formula & system & functional & remark & result \\
\hline
BH₃ adsorbed on the Ir(111) surface with 1.9 preadsorbed acetylacetonate ligands per nm² & 1.61 nm² cell, acac: acetylacetonate & RPBE//rev-vdW-DF2 & the same calculation in rev-vdW-DF2 missed its lab check on clean surfaces & energy of adsorption (negative = exothermic) -1.88 eV \\
MeCp-precovered Rh(211) (2.2 ligands/nm²) with adsorbed H₂ & supercell area of 1.78 nm² & r2SCAN+rVV10//rev-vdW-DF2 & the same calculation in rev-vdW-DF2 missed its lab check on clean surfaces; an adsorbed state may be short-lived; it may split as it lands; the slab's lower magnetic state isn't used & energy of adsorption (negative = exothermic) -0.55 eV \\
SiF₃CH₃ on ZrSi₂(021) (axes c < a < b), Si termination & - & RPBE//rev-vdW-DF2 & the same calculation in rev-vdW-DF2 missed its lab check & energy of adsorption (negative = exothermic) 0.11 eV; E_form using CH₄, SiH₄, HF and H₂ gases as references -3.27 eV \\
Si2Cl6 adsorbed on Si0.5Ge0.5(100), with OH on each dimer's Si and H on its Ge, on alternate sides of the row & coverage 0.82 per nm², intact & HSE06-D3//r2SCAN+rVV10 & not checked against measurements; one random arrangement of the alloy & adsorption energy, defined as E(adsorbate/surface) − E(surface) − E(free adsorbate) -0.76 eV \\
Al(N(CH3)2)3 adsorbed on Al/Ni-terminated NiAl(110) precovered with 12.2 Al per nm² & 1.64 nm² cell & RPBE//rev-vdW-DF2 & the same calculation in rev-vdW-DF2 missed its lab check on clean surfaces & energy of adsorption (negative = exothermic) -0.65 eV; ΔΔE_ads vs. clean surface (positive = weaker binding) 0.10 eV \\
CH₂NCCH on the θ-CuAl₂(101) surface terminated by Al and Cu & - & rev-vdW-DF2 & this method missed its lab check & energy of adsorption (negative = exothermic) -2.61 eV; formation energy E_f with respect to gaseous CH₄, NH₃ and H₂ 4.64 eV \\
AlH3(N(CH3)3) adsorbed on Mo(110) precovered with 2.3 acac per nm² & 1.75 nm² cell, acac: acetylacetonate & rev-vdW-DF2 & this method missed its lab check on clean surfaces; it may split as it lands; the layer has a lower arrangement that the search missed & energy of adsorption (negative = exothermic) -2.93 eV \\
SiH₃N(CH₃)₂ adsorbed on the Si-terminated Mo₃Si(110) surface precovered with 8.9 Si atoms/nm² & supercell area of 1.35 nm² & RPBE//rev-vdW-DF2 & the same calculation in rev-vdW-DF2 missed its lab check on clean surfaces & energy of adsorption (negative = exothermic) 0.22 eV \\
CH₃ on CO/Ru(0001) at a precoverage of 5.9 CO/nm² & supercell area of 1.02 nm² & r2SCAN+rVV10//rev-vdW-DF2 & the same calculation in rev-vdW-DF2 missed its lab check on clean surfaces & energy of adsorption (negative = exothermic) -2.46 eV; ΔΔE_ads vs. clean surface (positive = weaker binding) 0.01 eV \\
SiF₄/aminated m-HfO₂(001) (3.8 μ-NH₂ and 3.8 μ-OH per nm²) & adsorbed as the whole molecule, 0.95 per square nanometre & HSE06-D3//r2SCAN+rVV10 & not checked against measurements; the surface is metastable, as it has a lower form & adsorption energy, defined as E(adsorbate/surface) − E(surface) − E(free adsorbate) -1.28 eV \\
RuCp2 adsorbed on bare β-Si3N4(0001) & adsorbed as the whole molecule, 0.67 per square nanometre & HSE06-D3//r2SCAN+rVV10 & not checked against measurements; partly dissociated, with a bond stretched by over 18%; the surface is metastable, as it has a lower form & adsorption energy, defined as E(adsorbate/surface) − E(surface) − E(free adsorbate) -3.47 eV \\
C₂H₂ adsorbed on H-terminated Si(111), with one H on each top Si atom & adsorbed as the whole molecule, 0.87 per square nanometre & rev-vdW-DF2//r2SCAN+rVV10 & not checked against measurements & adsorption energy, defined as E(adsorbate/surface) − E(surface) − E(free adsorbate) -0.12 eV \\
OH on clean amorphous Al₂O₃ & adsorbed as the whole molecule, 0.90 per square nanometre & r2SCAN+rVV10 & not checked against measurements; one small patch, and a learned potential made the glass; a bond of the surface opens & adsorption energy, defined as E(adsorbate/surface) − E(surface) − E(free adsorbate) -2.26 eV \\
Si2Cl6 adsorbed on Si-terminated C54-TiSi2(111) precovered with 8.8 Br per nm² & 1.36 nm² cell & RPBE//rev-vdW-DF2 & the same calculation in rev-vdW-DF2 missed its lab check on clean surfaces; the surface itself rearranges; the layer rearranges into a lower form than its reference; the search may have missed a lower arrangement of the layer; may include a further rebuilding of the surface; the layer is metastable & energy of adsorption (negative = exothermic) 0.33 eV; ΔΔE_ads vs. clean surface (positive = weaker binding) -0.05 eV \\
CO₂/RuAl(100) (Al termination, CO precoverage 11.2 nm⁻²) & supercell area of 1.07 nm² & RPBE//rev-vdW-DF2 & the same calculation in rev-vdW-DF2 missed its lab check on clean surfaces; an adsorbed state may be short-lived & energy of adsorption (negative = exothermic) 0.03 eV \\
SiH₃N(CH₃)₂ adsorbed on the Ni/Si-terminated (111) surface of NiSi precovered with 1.9 dmap per nm² & 1.54 nm² cell, dmap: 1-dimethylamino-2-propoxide & optB88-vdW//rev-vdW-DF2 & the same calculation in rev-vdW-DF2 missed its lab check on clean surfaces; an adsorbed state may be short-lived; the layer has a lower arrangement that the search missed & energy of adsorption (negative = exothermic) -1.11 eV \\
SiMe4 adsorbed on α-cristobalite SiO2(101) with 4.9 F per nm² & adsorbed as the whole molecule, 0.61 per square nanometre & r2SCAN+rVV10 & not checked against measurements & adsorption energy, defined as E(adsorbate/surface) − E(surface) − E(free adsorbate) -0.36 eV \\
Si3H8 adsorbed on Co/Si-terminated CoSi(100) precovered with 1.9 (EtCp) per nm² & 1.56 nm² cell & rev-vdW-DF2 & this method missed its lab check on clean surfaces; it may split as it lands & energy of adsorption (negative = exothermic) -2.90 eV \\
Co(iPr-dad)2 adsorbed on Si-terminated CoSi2(111) precovered with 5.4 Cl per nm² & 1.49 nm² cell, iPr-dad: 1,4-diisopropyl-1,4-diazabutadiene & RPBE//rev-vdW-DF2 & the same calculation in rev-vdW-DF2 missed its lab check on clean surfaces & energy of adsorption (negative = exothermic) 0.13 eV; ΔΔE_ads vs. clean surface (positive = weaker binding) -0.28 eV \\